DFT results

AgPd2Zn (space group #123), Cmmm symmetry prior to relaxation by rMS-RPBEl -> density of states within about 0.2 eV of the Fermi level 0.191 states/eV per atom, mean Fermi velocity 7.670 10⁵ m/s, energy relative to the Fm-3m structure 9.17 meV/atom
AlAsGa2In2P4 (space group #8), -1.2% strain applied along the [100] axis by PET-OMat-S (machine-learned potential) -> energy relative to the unstrained cell 1.153 meV/atom, uniaxial stress, positive in tension -1.326 GPa
Cd6O8Ti (space group #225), under an applied pressure of 4 GPa by HSE06 -> volume 13.2 Å³/atom
Mg2Pd3Pt (space group #65), biaxially strained by +0.75% in the (001) plane by r²SCAN -> lattice constant a 4.046 Å, lattice constant b 12.31 Å, lattice constant c 3.731 Å, density 10.06 g/cm³, mean distance to the nearest neighbour 2.717 Å, shortest distance from Pd to its first shell of neighbours 2.679 Å
Pt2Pb5 (space group R-3m), on the lattice of Pt2Sn5 by r²SCAN -> mean distance to the nearest neighbour 2.806 Å, mean distance from the Pb site to its first shell of neighbours 3.001 Å
Al2PdPt3Y2 (space group #156), -0.5% strain applied along the [0001] axis by HSE06 -> density of states within about 0.2 eV of the Fermi level 0.448 states/eV per atom
LaPdAl5 (space group P4/mmm) by PET-OMat-S (machine-learned potential) -> bulk modulus 79 GPa
Lu2Mn2O3Se2 (space group #139) by PBEsol (remark: not the ground state) -> elastic constant C13 49.37 GPa, elastic constant C33 105.0 GPa, elastic constant C44 19.91 GPa, largest spin moment on one atom 2.970 μB, Poisson's ratio (Hill average) 0.317, longitudinal speed of sound in a polycrystal 4.146 km/s
Mo4SSe9Ti (space group #156) by rVV10 -> density of states within about 0.4 eV of the Fermi level 0.560 states/eV per atom, shear modulus (Hill average) 26.98 GPa, Young's modulus (Hill average) 67.66 GPa, elastic constant C11 133.6 GPa, elastic constant C12 13.15 GPa, elastic constant C13 27.87 GPa
AgGdOSe (space group #129), biaxially strained by +1.5% in the (001) plane by PBEsol -> strain normal to the (001) plane -1.676 %
Ag3As2O8Sc (space group #12) by PBEsol -> electron effective mass 0.36 m_e
Bi2LaY (space group #123) by PET-OMat-S (machine-learned potential) (remark: without LO-TO splitting) -> highest zone-center phonon 130 cm-1
AlAs3Ga4P2 (space group #44) by r²SCAN -> lattice constant a 3.951 Å, lattice constant b 3.953 Å, lattice constant c 27.87 Å, density 4.521 g/cm³, mean distance to the nearest neighbour 2.412 Å
Cu3LaP2 (space group #164) by vdW-DF -> density of states within about 0.2 eV of the Fermi level 0.088 states/eV per atom
HLaS (space group #187) by HSE06 -> calculated band gap 2.81 eV
Ba2CuFe2N3 (space group #15) by r²SCAN -> formation energy -0.60 eV/atom
BaAgZn6 (space group P4/mmm) by PET-OMat-S (machine-learned potential) -> formation energy -0.10 eV/atom
C24H28N2O4 (space group #15), under an applied pressure of 3 GPa by HSE06+D3(BJ) -> electron effective mass 1.25 m_e
Ge2Ni3Ti (space group #194) by PET-OMat-S (machine-learned potential) -> formation energy -0.44 eV/atom
Al2As3In4N3 (space group #156) by PBEsol -> calculated band gap 0.00 eV
Fe4Pd3Pt (space group #123) by PET-OMat-S (machine-learned potential) -> volume 13.8 Å³/atom
NbS8Ta5 (space group #6) by vdW-DF-cx -> calculated band gap 0.00 eV
AlGaGe2Mn2 (space group #74), treated as non-magnetic by r²SCAN (remark: doubtful: it includes the strain energy of another functional's geometry) -> energy relative to the ferromagnetic start 558.5 meV per Mn atom
CaO6V2 (space group #12) by LDA -> volume 11.6 Å³/atom